First-principles data

With rVV10, we obtain for HfWSSe₃ (P3m1) a formation enthalpy of -0.8 eV/atom.

Calculations on ordered Cs₀.₅K₀.₅AuF₄ (Imm2) (constrained to the CsRbAu₂F₈ lattice) with PBEsol (remark: without LO-TO splitting) yield a top zone-centre optical mode of 584 1/cm.

Calculations on WTiPd4 (P4/mmm) with r2SCAN yield a c-axis resistivity–mean free path product of 19.67 10⁻¹⁶ Ω m².

Calculations on InTe-II (uniaxially strained by -2% along [111]) with r2SCAN (remark: without LO-TO splitting) yield a top zone-centre optical mode of 85 1/cm.

Calculations on Ru₃CN₂ (Amm2) with vdW-DF2 yield a DOS within ~0.2 eV of EF of 0.703 states/eV per atom.

Calculations on Rb₂HfCl₄Br₂ (I4/mmm) with PBEsol yield a formation enthalpy of -2.0 eV/atom.

With r2SCANh, we obtain for SrZrO₃ (R3c) (constrained to the CaZrO₃ lattice) a computed minimum direct energy gap of 5.586 eV.

Calculations on CsPbGaCl6 (P312) (on the lattice of CsPbInCl6) with LDA yield a computed energy gap of 3.2 eV.

Calculations on Zr₄GaSnN₂ (P6̄m2) with PBEsol yield a computed energy gap of 0.0 eV.

With r2SCAN+rVV10, we obtain for RuRhAl2 (Fm-3m) (on the lattice of RuNiAl2) a DOS within ~0.2 eV of EF of 0.240 states/eV per atom, a mean magnitude of the group velocity on the Fermi surface of 9.446 10⁵ m/s, a direction-averaged Drude plasma frequency of 6.795 eV and a product of resistivity and electron mean free path, averaged over directions of 10.45 10⁻¹⁶ Ω m².

Calculations on Ta₂MoN₃ (R32) (uniaxially strained by +2% along [0001]) with PBEsol yield a DOS within ~0.2 eV of EF of 0.391 states/eV per atom, a strain-induced change in total energy of 8.789 meV per atom and a uniaxial stress σ (positive in tension) of 13.61 GPa.

Calculations on NiCu₅ (P2/m) with LDA yield a DOS within ~0.2 eV of EF of 0.424 states/eV per atom.

With SevenNet-l3i5 (machine-learned potential), we obtain for Ba3Au2Zn2As4 (P-3m1) a formation enthalpy of -0.8 eV/atom.

With PET-MAD-S 1.6 (machine-learned potential), we obtain for LaGaSe2 (P21) a lowest Γ-point phonon frequency excluding acoustic modes (imaginary reported as negative) of 46.86 1/cm.

With WC, we obtain for TiNiPt₅ (P4/mmm) a DOS within ~0.2 eV of EF of 1.476 states/eV per atom, a DOS spin polarization near EF of -18.79 % and a largest on-site spin moment of 0.602 Bohr magnetons.

Calculations on AlPSe₄ (I4̄) with TASK (remark: doubtful) yield a hole conductivity effective mass (directional harmonic mean) of 0.914 m_e.